Calculated properties

Calculations on ZnO:Bi (P63mc, [Bi] = 1.2×10²¹ cm⁻³, 2.78% of Zn sites) (periodic charge-neutral doping, pristine r2SCAN lattice constants, SOC not included) with LAK on r2SCAN geometries (remark: not checked against measurements) yield a Bi p level center in the CB above the VBM of 3.98 eV, a bottom of the Bi p level in the conduction band (above the valence band edge) of 3.82 eV, a Bi p level top in the CB, measured from the VBM of 4.32 eV, a fractional occupation of the Bi p level in the CB of 0.0 % and a share on Bi of the Bi p level in the conduction band of 32 %.